At the r2SCAN on r2SCAN+rVV10 geometries level, a c-ZrO2 (111) slab in vacuum (Fm-3m, 5 cation layers) (2 O removed per 45 Å² of each surface, with 2 F added in place of each) (remark: not checked against measurements) shows an energy of the crystal that it was cut from relative to the bulk monoclinic (P21/c) phase of 167.6 meV per cation.